Calculated properties

cubic Cd7Sn (Fm-3m) | HSE12 | mean atomic volume: 23.0 Å³/atom
tetragonal CuGa3As2Se2 (P-4m2), 4.5 GPa | hybrid DFT (HSE06) | frequency of the lowest Γ-point optical mode (negative values denote imaginary frequencies): 55.00 1/cm
cubic MgHfIr2 (Fm-3m) | DFT (r2SCAN) | formation energy: -0.90 eV atom⁻¹
ScCa2BiO6 (R3) | TASK | calculated Eg: 3.19 eV
AlVO4 (F-43m), -1% biaxial strain in the (001) plane | CHGNet 0.3.0 (machine-learned potential) | strain energy: 0.594 meV atom⁻¹ | mean in-plane normal stress in the tension-positive convention: -0.457 GPa
monoclinic ordered FeAl1.5Ga0.5 (C2) | DFT (r2SCAN) (remark: doubtful) | effective mass of electrons: 3.18 m_0
tetragonal K2TeBr4I2 (I4/m), -3% (001) biaxial strain | hybrid DFT (HSE06) | calculated Eg: 2.40 eV
RuIr7 (Fm-3m) | revTPSS | near-Fermi-level density of states (DOS, window half-width ≈ 0.2 eV): 0.853 states/eV per atom